Computed values

compound; symmetry; case; theory; remark; highest Γ-point phonon frequency [1/cm]
Ga3InP2Sb2; Pm; uniaxial strain ∥ [100]: -4.5%, transverse dimensions constant; HSE06; without LO-TO splitting; 369
YScSi2; Amm2; -; HSE06; without LO-TO splitting; 377
AlY4Ga3; P4/mmm; -; PET-OMat-S (machine-learned potential); without LO-TO splitting; 255
GaLi2; Cmcm; under uniaxial strain of +2% in the [010] direction; PBEsol; without LO-TO splitting; 418
MgScCu4; F-43m; -; PET-OMat-S (machine-learned potential); without LO-TO splitting; 295
As2Fe2O7; C2/m; -; HSE06; "doubtful: it relaxed to a cell whose proportions differ from the given one's by over 8%; without LO-TO splitting"; 999
Cs2F4O2Os; C2/m; under uniaxial strain of +1.2% in the [001] direction; r2SCAN; without LO-TO splitting; 948
CsLiTe; P-6m2; -; PBEsol; without LO-TO splitting; 320
germanium carbide; P42/mnm; constrained to the SiC lattice; rev-vdW-DF2; without LO-TO splitting; 981
MgNiPdSc; F-43m; -; r2SCAN; without LO-TO splitting; 289
SnGeSi; C2/m; -2.4% biaxial strain in the (100) plane; HSE06; without LO-TO splitting; 472
Mo3TaTi2; Cmmm; -; EAM (force field); without LO-TO splitting; 284